Computed values

Compound  Space group  System  Theory  Remark  Result
LaSeCl  Pnma  (100) surface, 7.5 Å film  HISS  -  calculated smallest direct gap 3.000 eV
Ba2UCoO6  Fm-3m  -  r2SCAN meta-GGA  -  formation energy -2.9 eV/atom
ScNbSi (100) surface  P4/nmm  thickness t = 9.6 Å  r²SCAN+rVV10  doubtful: it includes the strain energy of another functional's geometry  surface energy 2.3 J/m2
Pd6Sn2Te  P-62m  Fe replacing Pd (FePd) (13-fold site), on 1 of 18 sublattice sites  r2SCAN meta-GGA  -  density of states within about 0.4 eV of the Fermi level 0.379 states/eV per atom; spin polarisation near the Fermi level -5.70 %; net spin moment of the cell 2.402 μB; largest spin moment on one atom 2.970 μB
CrFeSi (110) surface  F-43m  thickness t = 9.4 Å  DFT (PBEsol)  -  calculated band gap 0.0 eV
VAgAl2  P4/mmm  -  r²SCAN+D3(BJ)-ATM  -  formation energy -0.2 eV/atom
Cs2VF4 (001) surface  I4/mmm  thickness t = 21.9 Å  r²SCAN+D3(BJ)-ATM  not the ground state  magnetic moment 0.4 μB/atom
TiVRuSn (110) surface  F-43m  thickness t = 8.9 Å  r²SCAN+D3(BJ)  -  density of states within about 0.2 eV of the Fermi level 0.424 states/eV per atom; spin polarisation near the Fermi level 80.25 %; largest spin moment on one atom 2.597 μB
Ca3Mg2Ga4 (010) surface  C2/m  thickness t = 9.0 Å  BEEF-vdW  -  work function 3.7 eV
6R-TaS2  R3m  Cr substituting for Ta (site 1 of 2), 1 in 8  SevenNet-0 (machine-learned potential)  doubtful: it includes the strain energy of another functional's geometry  substitution energy 1.0 eV
LaYRuCu (110) surface  F-43m  thickness t = 4.9 Å  HSEsol+SOC  doubtful: it includes the strain energy of another functional's geometry  surface energy 0.9 J/m2
RbTe  Pbam  Ba replacing Rb (BaRb), on 1 of 16 sublattice sites  r2SCAN meta-GGA  -  substitution energy -0.7 eV
NbS2H  R3m  isolated sheet, 3-layer slab  rev-vdW-DF2  -  calculated band gap 1.7 eV
Al3P2Sb  P3m1  As replacing P (AsP) (site 1 of 2), on 1 of 18 sublattice sites  revTPSS  doubtful: it includes the strain energy of another functional's geometry  substitution energy 0.2 eV
Sr2PdAuIn4  Amm2  (010) surface, 6.8 Å film  r²SCAN+SOC  -  density of states within about 0.2 eV of the Fermi level 0.543 states/eV per atom
nickel monosilicide (NiSi)  Pmmn  Al replacing Si (AlSi), 12.5% Al doping  r2SCAN meta-GGA  -  lattice constant a 2.938 Å; lattice constant b 3.286 Å; lattice constant c 4.719 Å; mean distance from the doped site to its 6 nearest neighbours 2.411 Å; change in volume per atom 0.767 %